HgK2O7P2 (C2/c) by r2SCAN -> D_calc 4.41 g/cc, formation energy with respect to competing phases 2 meV/atom, cohesive energy (E_coh) 4.53 eV/atom
Li2MnNiO4 (P2/m) by r2SCAN+U -> D_calc 4.62 g/cc, formation energy with respect to competing phases 38 meV/atom
titanium dioxide (C2/m) by PBEsol -> D_calc 4.06 g/cc; vs lab value: TiO2 (phase not stated): density 4.25 g/cm³ (theoretical density)
AuPtTh (Cmcm) by r2SCAN -> D_calc 15.45 g/cc, cohesive energy (E_coh) 5.94 eV/atom, DOS at the Fermi level 0.495 per eV per atom
Cl2NZr2 (R-3m) by rev-vdW-DF2 -> D_calc 4.97 g/cc, formation energy with respect to competing phases -17 meV/atom, DOS at the Fermi level 0.23 per eV per atom
Au4BaK (P6/mmm) by r2SCAN+rVV10 -> D_calc 9.87 g/cc, formation energy with respect to competing phases 40 meV/atom, cohesive energy (E_coh) 3.56 eV/atom, DOS at the Fermi level 0.23 per eV per atom
Lu2ZrSb2 (P4/nmm) by r2SCAN+rVV10 -> D_calc 8.88 g/cc, formation energy with respect to competing phases 5 meV/atom, cohesive energy (E_coh) 5.15 eV/atom, DOS at the Fermi level 0.48 per eV per atom
KLuS2 (R-3m) by r2SCAN+rVV10 -> D_calc 4.75 g/cc, formation energy with respect to competing phases -195 meV/atom, cohesive energy (E_coh) 5.07 eV/atom
zirconium phosphite (P-3m1) by vdW-DF3-opt2 -> D_calc 3.00 g/cc, formation energy with respect to competing phases -18 meV/atom
Y2O2IBr (R3m) by r2SCAN+rVV10 -> D_calc 5.22 g/cc, formation energy with respect to competing phases 55 meV/atom, cohesive energy (E_coh) 5.99 eV/atom
BaPPt3 (I4mm) by PBEsol -> D_calc 13.28 g/cc, DOS at the Fermi level 0.85 per eV per atom
K4P2Zn (R-3m) by r2SCAN+rVV10 -> D_calc 2.01 g/cc, formation energy with respect to competing phases -60 meV/atom, cohesive energy (E_coh) 2.30 eV/atom